According to r2SCAN meta-GGA, AcCrPuO6 (P-31c) has a sizes of spin moments (with spin-orbit coupling, Cr) of 2.22 μB, a sizes of spin moments (with spin-orbit coupling, Pu) of 2.17 μB and a net spin moment (with spin-orbit coupling) of 4.84 μB per formula unit.